Simulation summary

PBEsol predicts that ordered InP$_{0.25}$As$_{0.25}$Sb$_{0.5}$ in Cm, #8 has a shortest center-to-vertex distance in the In coordination polyhedron of 2.547 Å and a longest In–neighbour distance in the first coordination sphere of 2.825 Å.

r²SCAN+D3(BJ) gives Li$_2$CuClBr$_2$ in P3m1, #156 (remark: doubtful: it includes the strain energy of another functional's geometry) a heat of formation of -1.42 eV atom⁻¹.

SevenNet-0 (machine-learned potential) predicts that ordered In$_{0.25}$Ga$_{0.25}$Al$_{0.5}$N in P3m1, #156 (-1% biaxial strain in the (11-20) plane) has an E$_{strained}$ − E$_{unstrained}$ of 2.510 meV per atom and an average in-plane stress (tensile positive) of -3.288 GPa.

CHGNet 0.3.0 (machine-learned potential) predicts that Ti$_2$Ta$_2$NbVC$_6$ in Amm2, #38 (-1.5% uniaxial strain along [001]) has an average volume per atom of 10.6 A^3/atom.